DFT results

NbW (space group Cmmm) (on the lattice of VW) was studied in r2SCAN, where its D(E) averaged from about 0.2 eV below to about 0.2 eV above E_F equals 0.460 states/eV per atom and its mean magnitude of the group velocity on the Fermi surface equals 9.741 10⁵ m/s.